| Crystal | Space group | Functional | Average volume per atom [A^3/atom] |
|---|---|---|---|
| ordered Al<sub>0.5</sub>Ga<sub>0.5</sub>Cl<sub>3</sub> | C2 | PET-OMat-S+D3(BJ) (machine-learned potential) | 22.8 |